Computed values

InLaTe (P4/nmm) by DFT (r2SCAN) -> cell volume per atom 31 A^3/atom